Relaxed structures from a DFT study of W on Hf's site near the interface of monoclinic HfO2(001) on amorphous SiO2

They can include metastable forms and reference structures, such as a clean host or a free molecule. Learned potentials proposed many of the starting structures, and made any amorphous part.

A periodic cell (Hf99O356Si78W, charge -2, net moment 2 μB), relaxed in HSE06:
534
Lattice="11.5873 11.5557 0 -11.3424 11.5557 0 0 0 26.6217" pbc="T T T"
O 0.967 6.577 0.037
O -0.939 1.823 0.098
O 0.504 4.016 0.114
O -3.507 8.837 0.129
O 7.982 8.797 0.1
O 3.423 11.185 0.054
O -7.978 11.293 0.075
O -0.808 13.346 0.115
O 0.707 15.593 0.057
O 2.991 20.17 0.075
O 2.958 8.219 0.207
O 1.325 18.267 0.213
O -5.088 15.714 0.296
O 6.303 15.683 0.307
O -1.819 5.295 0.541
O 0.716 9.199 0.513
O -8.562 13.795 0.543
O 2.948 13.759 0.522
O -1.63 16.829 0.482
O 0.718 20.859 0.537
W 4.076 6.582 0.602
O -3.845 11.791 0.605
Hf 5.681 11.327 0.745
Hf -5.745 11.412 0.677
O -6.011 7.027 0.754
O 7.579 11.72 0.759
Hf 3.665 18.323 0.942
Hf -1.419 8.979 0.971
Hf -1.383 20.56 0.977
Hf 0.8 2.217 1.241
Hf 0.949 13.747 1.231
Hf -3.686 4.488 1.251
Hf -3.499 16.012 1.26
Hf -2.19 12.32 1.418
Hf 9.274 12.34 1.417
Hf 4.883 14.727 1.395
Hf -6.579 14.788 1.368
Hf -9.054 10.082 1.538
O 3.492 4.84 1.572
Hf 0.16 5.561 1.598
Hf 6.726 7.838 1.636
Hf 2.445 10.01 1.606
Hf 0.265 17.125 1.59
Hf -4.636 7.99 1.681
O -10.148 11.839 1.779
O 1.355 11.828 1.79
O -2.968 14.207 1.821
O 8.449 14.24 1.805
O 3.761 16.439 1.757
O 5.791 9.602 1.853
O -5.601 9.734 1.889
O -0.823 7.337 2.002
O -0.702 18.898 1.995
O 5.376 6.341 2.129
O -1.321 10.668 2.398
O 10.146 10.681 2.406
O -5.859 12.987 2.36
O 5.653 13.033 2.4
O -3.449 17.717 2.406
O -3.718 6.17 2.467
O 1.057 15.308 2.541
O 0.911 3.748 2.575
O -8.174 8.349 2.558
O -0.632 1.735 2.747
O -2.832 8.657 2.722
O 8.601 8.682 2.671
O 3.945 11.029 2.715
O -0.487 13.279 2.74
O 3.28 8.507 2.754
O -7.612 10.959 2.783
O -4.977 15.526 2.804
O 6.446 15.584 2.829
O 1.824 17.814 2.817
O 1.607 6.274 2.876
O -1.15 5.104 3.239
O -7.751 14.442 3.206
O 3.679 14.396 3.223
O -0.989 16.66 3.223
O 1.196 9.723 3.26
O -3.186 12.09 3.282
O 8.367 12.165 3.336
O 1.393 21.289 3.283
O -5.577 7.58 3.49
Hf 2.623 4.644 3.631
Hf -11.119 11.543 3.65
Hf -1.948 6.963 3.71
Hf -6.631 9.35 3.737
Hf 0.36 11.539 3.651
Hf -4.191 13.832 3.693
Hf 7.291 13.848 3.689
Hf 2.762 16.16 3.687
Hf -1.885 18.53 3.677
O 6.241 7.816 3.772
Hf 4.892 9.335 3.776
Hf -7.364 12.622 3.999
Hf 4.127 12.602 4.028
Hf -5.135 17.334 4.01
Hf 1.812 7.929 4.148
Hf -2.789 10.287 4.097
Hf 8.667 10.296 4.071
Hf -0.471 14.902 4.147
Hf 1.883 19.478 4.124
Hf -0.59 3.354 4.162
Hf -5.135 5.693 4.174
O 6.657 10.281 4.389
O 2.085 12.33 4.416
O -9.401 12.373 4.392
O -2.597 3.067 4.518
O 4.28 5.385 4.492
O -4.806 10.017 4.461
O -2.466 14.572 4.498
O 4.455 16.941 4.483
O -0.24 7.582 4.574
O -0.12 19.117 4.555
O 10.558 10.553 5.049
O -5.486 12.839 5.026
O 1.329 3.66 5.104
O -3.238 5.944 5.126
O -0.92 10.561 5.054
O 6 12.914 5.065
O 1.44 15.191 5.099
O -3.144 17.475 5.069
O -7.824 8.247 5.153
O 3.694 8.229 5.231
O -0.299 1.475 5.344
O -7.091 10.714 5.342
O 4.376 10.727 5.35
O -0.17 13.021 5.341
O -2.399 19.953 5.34
O 2.062 6.107 5.442
O -2.509 8.394 5.385
O -4.739 15.278 5.362
O 6.739 15.36 5.396
O 2.194 17.628 5.41
O 1.38 8.999 5.918
O -3.184 11.303 5.923
O -7.738 13.598 5.889
O 3.729 13.617 5.907
O -0.842 15.938 5.942
O 1.486 20.518 5.923
O -0.95 4.39 5.969
O 8.31 11.266 5.963
O 5.941 6.52 6.053
O -5.503 6.607 6.05
Hf 1.609 1.754 6.269
Hf -2.968 4.069 6.343
Hf -0.597 8.633 6.333
Hf -5.184 10.969 6.277
Hf 6.306 10.997 6.282
Hf 1.733 13.292 6.274
Hf -2.885 15.634 6.288
Hf -0.501 20.181 6.315
Hf 3.935 6.355 6.385
Hf 4.055 17.923 6.362
Hf -8.361 9.66 6.729
Hf -1.439 11.989 6.699
Hf 10.042 11.978 6.705
Hf -6.021 14.312 6.697
Hf 5.45 14.325 6.714
Hf -3.681 18.889 6.708
Hf 0.791 5.078 6.782
Hf -3.758 7.36 6.787
Hf 3.127 9.656 6.751
Hf 0.889 16.622 6.767
O 6.673 9.115 7.042
O -9.33 11.452 7.032
O 4.351 4.514 7.15
O -4.747 9.131 7.107
O 2.149 11.453 7.054
O -2.376 13.805 7.122
O 9.096 13.796 7.132
O 4.495 16.103 7.145
O -0.143 6.868 7.244
O -0.032 18.413 7.218
O -0.585 10.294 7.648
O -0.455 21.837 7.643
O 1.655 3.36 7.72
O -5.132 12.613 7.652
O 6.341 12.624 7.667
O 1.776 14.919 7.709
O -2.779 17.227 7.731
O -2.887 5.669 7.777
O -7.463 7.967 7.762
O 3.997 7.959 7.804
O -6.68 10.527 7.926
O 4.793 10.533 7.935
O 0.112 1.299 7.956
O -2.106 8.203 8.041
O 0.229 12.852 7.95
O -4.326 15.195 7.975
O 7.155 15.193 7.998
O 2.571 17.482 8.031
O -1.994 19.761 8.006
O 2.452 5.917 8.057
O 2.006 9.306 8.513
O -2.517 11.648 8.515
O 8.971 11.653 8.532
O -7.06 13.984 8.546
O 4.405 13.997 8.539
O 2.14 20.869 8.506
O -0.303 4.717 8.628
O -0.19 16.269 8.605
O -4.799 7.041 8.683
O 6.669 7.045 8.657
Hf -5.796 8.814 8.928
Hf 5.675 8.809 8.917
Hf -10.374 11.12 8.865
Hf 1.09 11.117 8.867
Hf -3.433 13.439 8.874
Hf 8.044 13.435 8.896
Hf 3.328 4.205 8.97
Hf 3.442 15.771 8.957
Hf -1.123 18.076 9.028
Hf -1.224 6.522 9.064
Hf -2.086 9.846 9.348
Hf 9.384 9.833 9.335
Hf -6.638 12.155 9.276
Hf 4.829 12.161 9.277
Hf 0.166 2.903 9.37
Hf -4.359 5.214 9.428
Hf 0.277 14.456 9.357
Hf -4.241 16.771 9.394
Hf 2.607 19.116 9.434
Hf 2.497 7.559 9.453
O -4.072 9.543 9.728
O 7.394 9.554 9.706
O -8.635 11.818 9.67
O 2.833 11.818 9.669
O -1.821 2.454 9.875
O 0.53 7.115 9.93
O -1.708 13.995 9.865
O -6.243 16.467 9.854
O 5.22 16.455 9.859
O 0.64 18.675 9.899
O -0.21 10.136 10.206
O -4.756 12.402 10.247
O -0.086 21.69 10.197
O 2.023 3.181 10.319
O 6.712 12.407 10.254
O 2.137 14.74 10.299
O -2.504 5.388 10.405
O -7.046 7.74 10.386
O 4.434 7.746 10.4
O -2.386 16.925 10.356
O -6.328 10.229 10.509
O 5.143 10.235 10.507
O 0.589 12.553 10.549
O -4.014 14.853 10.513
O 7.464 14.856 10.531
O 0.468 0.997 10.551
O 2.835 5.604 10.642
O 2.951 17.159 10.62
O -1.771 7.917 10.743
O -1.66 19.468 10.724
O 2.112 8.844 11.111
O -2.497 10.959 11.137
O 8.969 10.953 11.132
O -7.023 13.17 11.077
O 4.443 13.184 11.067
O 2.227 20.394 11.1
O -0.098 15.436 11.239
O -0.208 3.881 11.262
O -4.753 6.133 11.521
Hf -9.019 12.77 11.525
Hf 2.446 12.769 11.516
O -4.618 17.69 11.522
Hf -2.243 3.641 11.583
Hf 4.719 5.937 11.613
Hf -4.405 10.464 11.592
Hf 7.061 10.471 11.584
Hf -2.136 15.196 11.557
Hf 4.831 17.488 11.607
Hf 0.114 8.263 11.709
Hf 0.229 19.811 11.687
Hf -0.712 11.541 11.827
Hf 10.752 11.536 11.819
Hf -5.212 13.762 11.777
Hf 6.253 13.767 11.786
Hf -7.622 9.469 11.887
Hf 3.854 9.476 11.889
Hf 1.561 4.598 12.033
Hf 1.672 16.147 12.004
O -8.453 11.14 12.349
Hf -3.056 7.041 12.383
O -3.938 8.77 12.379
O 7.518 8.776 12.376
O 3.018 11.149 12.351
Hf -2.941 18.606 12.394
O -6.332 15.415 12.473
O 5.132 15.421 12.486
O 1.574 18.423 12.545
O 1.46 6.885 12.576
O -0.451 9.849 12.717
O -0.329 21.396 12.7
O -1.712 13.206 12.799
O 9.757 13.208 12.796
O 2.659 14.451 12.837
O 2.547 2.896 12.865
O -4.149 12.235 12.874
O 7.323 12.237 12.872
O -7.478 7.717 12.997
O 4.007 7.728 13.002
O -3.729 14.635 13.028
O 7.737 14.637 13.039
O -2.114 4.951 13.097
O -6.015 10.513 13.078
O 5.452 10.519 13.08
O -2.004 16.519 13.061
O -0.987 7.082 13.191
O -10.666 12.199 13.159
O 0.795 12.21 13.167
O -0.863 18.639 13.18
O 3.294 5.405 13.261
O 3.402 16.945 13.25
Si -7.332 14.677 13.542
Si 4.113 14.675 13.531
Si 2.721 6.894 13.58
O -6.567 13.164 13.62
O 4.896 13.169 13.598
Si -3.103 13.268 13.634
Si 8.367 13.268 13.636
O 0.59 16.335 13.63
Si 2.823 18.431 13.566
O 0.477 4.792 13.66
Si -0.876 5.591 13.941
Si -0.759 17.138 13.911
Si -6.319 11.607 14.229
Si 5.144 11.621 14.223
O 1.597 9.824 14.273
O 1.704 21.347 14.26
O -3.427 6.939 14.368
O -3.283 18.5 14.386
Si -10.665 11.249 14.454
Si 0.806 11.274 14.472
O -7.379 15.147 15.043
O 4.007 15.083 15.047
O 2.395 18.926 15.049
O 2.314 7.407 15.063
O -7.554 11.047 15.066
O -0.687 10.999 15.095
O 10.761 10.988 15.056
O 3.915 11.074 15.075
O -3.167 13.239 15.26
O 8.312 13.246 15.262
O -5.217 11.784 15.388
O 6.25 11.816 15.372
O -1.052 5.392 15.546
Si 1.622 8.796 15.535
O -0.94 16.911 15.508
Si 1.713 20.319 15.522
O -2.494 9.078 15.604
O 8.935 9.097 15.623
O -9.857 11.914 15.716
O 1.618 11.958 15.724
Si -3.275 7.651 15.783
Si -3.12 19.19 15.813
O 0.082 8.625 15.962
Si -1.103 9.743 16.041
O 0.171 20.174 15.958
Si -1.001 21.308 16.025
Si -4.458 12.916 16.236
Si 7.002 12.95 16.219
Si -8.586 11.082 16.287
Si 2.889 11.13 16.301
O -4.724 7.903 16.435
O 6.109 14.302 16.432
O 6.785 7.782 16.514
O -5.363 14.253 16.48
Si -6.744 15.115 16.512
Si 4.712 15.14 16.482
O -9.014 9.55 16.658
O 2.459 9.6 16.678
O 4.868 16.715 16.786
O 4.792 5.104 16.916
O -2.519 6.826 16.987
Si -1.068 17.355 17.049
O -2.282 18.41 16.992
Si -1.257 5.83 17.084
O -7.882 14.459 17.439
O 10.272 10.318 17.519
O 3.639 14.518 17.503
O 0.303 18.056 17.547
O 0.057 6.603 17.621
O 4.528 7.699 17.611
O -1.203 10.264 17.551
O -7.967 11.819 17.57
O 3.516 11.877 17.576
O -6.898 7.69 17.715
O -4.109 12.293 17.685
O 7.317 12.332 17.679
Si -5.39 8.306 17.832
Si 6.025 8.316 17.815
O 6.283 9.904 17.825
O 2.543 6.006 18.032
Si 4.134 6.16 17.958
O -5.175 9.891 17.98
Si 4.318 17.683 17.967
O -1.462 4.646 18.216
O -1.307 16.167 18.167
O 2.746 17.518 18.203
Si -8.314 13.203 18.339
Si 3.199 13.249 18.381
O 1.458 1.661 18.676
Si 7.01 11.071 18.679
O 1.63 13.276 18.729
Si 1.161 6.376 18.765
Si -4.418 11.091 18.755
Si 1.303 17.896 18.797
Si -1.381 10.563 19.112
Si 10.044 10.572 19.08
O -4.792 7.645 19.2
O 6.476 7.788 19.292
O 8.441 10.659 19.333
O 5.121 17.167 19.267
O 4.778 5.782 19.384
O -2.98 10.683 19.401
O -0.583 11.917 19.458
O 10.813 11.926 19.478
O 1.34 7.71 19.638
O -7.404 13.282 19.649
O 1.405 19.261 19.633
Si -0.757 4.365 19.684
O 0.649 5.169 19.707
O 4.118 13.296 19.689
Si -0.676 15.902 19.668
O 5.939 11.377 19.841
O 0.714 16.733 19.751
Si 0.361 1.446 19.852
O -5.464 11.486 19.916
Si 0.515 13.015 19.878
O -0.624 20.933 19.943
O -0.446 2.823 19.992
O -0.696 9.382 19.993
O -0.33 14.373 20.021
Si -5.308 6.386 20.07
Si 5.968 6.527 20.175
O -4.074 5.402 20.339
O -4.117 17.1 20.341
O -9.668 10.11 20.449
Si 0.761 8.903 20.535
O 1.846 10.116 20.468
Si 0.822 20.463 20.511
Si 4.962 12.345 20.676
Si -6.553 12.395 20.685
O -1.684 16.385 20.829
O -1.66 4.852 20.934
O -10.17 12.54 21.194
O 1.317 12.538 21.223
O -5.993 6.783 21.491
O -7.677 11.545 21.521
O 3.824 11.554 21.547
O 6 13.255 21.495
O -5.643 13.4 21.532
Si -3.112 16.628 21.514
Si -3.122 4.985 21.576
O 5.342 6.892 21.628
Si -9.277 11.223 21.577
Si 2.226 11.226 21.601
O 5.389 15.715 22.014
O 0.643 8.442 22.084
O -3.742 15.246 22.126
O -6.323 15.85 22.128
O 0.658 20.032 22.064
O 7.906 15.118 22.177
Si 6.406 14.516 22.398
Si -5.238 14.674 22.414
Si 5.181 17.219 22.587
O -3 17.819 22.621
O -3.163 6.175 22.692
Si 4.977 5.793 22.777
O -9.737 10.592 23.013
O 1.784 10.583 23.037
O 3.687 17.32 23.121
Si 0.863 20.891 23.423
Si 0.849 9.288 23.452
O 3.646 6.085 23.581
O -5.442 5.82 23.869
O 6.213 13.95 23.908
O -5.338 14.108 23.929
O -5.19 17.339 23.876
O -0.562 21.405 23.949
Si -4.046 6.585 24.01
O -0.596 9.755 23.971
Si -3.856 18.205 23.965
O 7.181 8.207 24.196
O -4.326 8.145 24.273
O -1.162 12.197 24.329
O 10.27 12.289 24.342
O -0.038 2.977 24.428
O -0.12 14.506 24.434
O 1.891 16.092 24.352
O -3.108 10.351 24.496
O 8.289 10.436 24.531
O 1.846 4.81 24.619
O 1.479 8.393 24.636
O 3.696 12.906 24.609
O -7.811 13.056 24.624
Si 3.377 16.643 24.572
O 1.446 19.963 24.603
O -0.511 17.055 24.747
O -0.75 5.421 24.762
Si -1.583 10.702 24.808
Si 9.814 10.797 24.819
Si 4.969 13.903 24.926
O 4.321 15.372 24.934
Si -6.545 14.051 24.979
Si 0.424 4.375 25.134
Si 3.326 5.383 25.065
Si 0.504 15.857 25.073
Si -0.312 1.615 25.209
Si -0.224 13.124 25.216
O -7.158 15.511 25.205
O -3.063 17.616 25.238
O -3.289 5.985 25.305
Si -4.148 9.398 25.307
Si 7.295 9.395 25.318
O -5.472 10.204 25.701
O 5.979 10.214 25.732
O -10.193 12.544 25.673
O 1.28 12.594 25.661
O 3.583 17.691 25.719
Si -1.743 6.183 25.78
Si -1.55 17.773 25.752
O -1.361 7.717 25.977
Si -8.57 12.625 25.994
Si 2.908 12.555 25.988
O -1.089 19.276 25.999
Si 1.441 8.037 26.219
Si 1.472 19.758 26.205
O -1.405 10.71 26.419
O 9.99 10.774 26.432
O 5.371 13.321 26.399
O -6.094 13.376 26.4
O 5.675 7.312 26.586
